DFT-HSE06 run on baddeleyite (ZrO₂), Cl–vacancy defect pair (Cl_O–V_O), charge 0, spin 1/2, on the O site with 3 Zr at a mean 2.09 Å and the O site with 3 Zr at a mean 2.09 Å, about C1 symmetry, nucleus: Zr with 7 O at 2.06 to 2.25 Å, 3.36 Å from the atom with the most spin (remark: hardly checked against measurements for such a metal; much of the isotropic part may be the PAW potential's error; the isotropic part is numerically unsure by about 3 MHz; the orbital term is left out, and may be large; the isotropic part lacks core polarization) finished: isotropic ⁹¹Zr HFCC = -5.87 MHz